Computed values

With r²SCAN+D3(BJ)+SOC, we obtain for Ca$_2$Rh$_6$GaSnGe$_2$ (P$\bar{6}$m2) (remark: doubtful: the cell and its end members may not have kept one structure) an alloy formation enthalpy from the P$\bar{6}$m2 parent compounds CaRh$_3$GaGe and CaRh$_3$SnGe of 8.131 meV atom⁻¹.

With HISS, we obtain for In$_5$N$_3$As$_2$ (R$\bar{3}$m) a mean atomic volume of 16.0 Å3/atom.